{"compound": "geikielite (MgTiO3)", "space_group": "R-3", "system": "(0001) surface, 4.6 Å film", "method": "HSEsol", "theoretical minimum direct energy gap [eV]": 5.102, "experiment": "bulk MgTiO3 (R-3): band gap 3.7 eV (298 K)"}
{"compound": "NiPt(11-20) surface", "space_group": "P-6m2", "system": "slab thickness = 8.0 Å", "method": "GGA-PBEsol", "vacuum work function [eV]": 5.14}